crystal	space group	theory	minimum direct band gap (evGW0) [eV]
Ba4Bi2O9	P-1	evGW0 from r²SCAN	2.79